Computed values

* Ni3Co4Al (P4/mmm): PBEsol formation energy -0.12 eV/atom